DFT results

At the DFT-r2SCAN level, Al₅CoTaTi₃ (space group P4mm) shows a lattice parameter a of 2.810 Å, a unit-cell parameter c of 19.21 Å, a crystal density of 5.675 g/cm3 and an avg. NN distance rNN of 2.699 Å. According to DD-r2SCANH, PO₂ (space group Im3̄) has a R(589 nm) of 6.803 %, a refractive index at a wavelength of 589 nm of 1.706, a k at 589 nm of 0.000, a refractive index at a wavelength of 193 nm of 2.137 and a k at 193 nm of 0.010. At the optB88-vdW level, PbCs₂O₂ (space group P1̄) (remark: doubtful: it includes the strain energy of another functional's geometry) shows a formation energy of -1.55 eV atom⁻¹. At the DFT-PBEsol level, C40 TaSi2 (space group P6422) (-1% uniaxial strain along [11-20]) shows an electronic density of states near the Fermi level (within about 0.2 eV) of 0.375 states/eV per atom, a strain energy Es of 1.742 meV atom⁻¹ and an axial stress under uniaxial loading (tensile positive) of -3.728 GPa. At the DFT-r2SCAN level, LiRu2P (space group Cmcm) shows a cell volume per atom of 12.8 Å3/atom. According to DFT-PBEsol, AuMo₄GeC₂ (space group P6̄m2) has a crystal density of 10.53 g/cm3, an avg. NN distance rNN of 2.263 Å, a lattice parameter a of 3.092 Å, a unit-cell parameter c of 12.90 Å and an avg. NN distance at the Mo site (3 neighbors) of 2.103 Å. According to OFR2, Ni₄Pd₂Fe₃Mn₃ (space group P2/m) has a computed energy band gap of 0.00 eV. At the DFT-HSE06 level, Hf₂PbSrO₆ (space group Imm2) shows a median photon energy hν for optical transitions of 8.418 eV. According to DFT-r2SCAN, CdInBr3 (space group Pnma) has a harmonic mean of the directional hole effective masses of 2.396 m₀. According to MACE-MPA-0+D3(BJ) (machine-learned potential), C₈H₁₈N₂O₄ (space group C2/m) has a formation energy of -0.59 eV atom⁻¹. According to mTASK, C14H4Te12 (space group P21) has a CBM effective mass of 2.86 m₀. According to DFT-HSE06, SnCu₂Te₃ (space group Cmc2₁) ((001) biaxial strain, ε = +1%) (remark: doubtful) has a computed energy band gap of 0.35 eV. According to PET-OMAD-S (machine-learned potential), La₃CP (space group Cmcm) has a formation energy of -0.61 eV atom⁻¹. According to DFT-r2SCAN, In₄Rh₂Mn (space group P4/mmm) has a cell volume per atom of 18.8 Å3/atom. At the r2SCAN-L level, NaClF (space group I4/mmm) shows a harmonic mean of the directional hole effective masses of 1.812 m₀. At the DFT-HSE06 level, Ba₃N (space group Cmme) shows a cell volume per atom of 47.0 Å3/atom.